Calculated properties

Ba₃Mo₂O₇ (I4/mmm, no. 139) by r2SCAN+U => average volume per atom 15.1 Å^3/atom
alpha-LiAlO₂ (R3̄m, no. 166) by r2SCAN => calculated direct gap E_g^dir 7.60 eV
VSbF₈ (P1̄, no. 2) by r2SCAN+rVV10 => ρ 3.95 g/cm³, E_compound − E_competing phases 16 meV/atom, cohesive energy per atom 4.28 eV per atom
Ti₂Cu₃Al(112̄2) slab (P6₃/mmc, no. 194) by r2SCAN => work function 4.16 eV